Crystal & Symmetry & Method & Result \\
\hline
Hf$_5$NbZn$_4$ & P4/mmm & r²SCAN & resistivity times mean free path along worst axis 50.2 ×10⁻¹⁶ Ω m² \\
Sr2Ni3IrGe4 & P-4m2 & r²SCAN & resistivity times mean free path along worst axis 41.1 ×10⁻¹⁶ Ω m²; spin polarisation of current 2 % \\
VMoIr$_2$ & P4/mmm & r²SCAN & resistivity times mean free path along worst axis 7.14 ×10⁻¹⁶ Ω m² \\
BaGa$_2$Sn$_2$ & I4/mmm & r²SCAN & resistivity times mean free path along worst axis 87.2 ×10⁻¹⁶ Ω m² \\
V$_2$Pt$_9$Zn & P4/mmm & r²SCAN & resistivity times mean free path along worst axis 23.6 ×10⁻¹⁶ Ω m² \\
PdAuSe$_4$ & P2/m & r²SCAN & resistivity times mean free path along worst axis 33.1 ×10⁻¹⁶ Ω m² \\
CuFeSe4 & P2/m & r²SCAN & resistivity times mean free path along worst axis 26.3 ×10⁻¹⁶ Ω m²; spin polarisation of current 67 % \\
ordered YTe$_{0.25}$Se$_{0.5}$S$_{0.25}$ & P2/m & r²SCAN & resistivity times mean free path along worst axis 58.5 ×10⁻¹⁶ Ω m² \\
Y$_3$CuIn$_5$ & P$\bar{6}$2m & r²SCAN & resistivity times mean free path along worst axis 33.3 ×10⁻¹⁶ Ω m² \\
Sc$_5$MgRh$_4$ & P4/mmm & r²SCAN & resistivity times mean free path along worst axis 22.7 ×10⁻¹⁶ Ω m² \\
Rh₂CuB & Cmcm, #63 & r²SCAN & resistivity times mean free path along worst axis 13.8 ×10⁻¹⁶ Ω m² \\
Ag$_4$Zn$_3$ & P6/mmm & r²SCAN & resistivity times mean free path along worst axis 10.0 ×10⁻¹⁶ Ω m² \\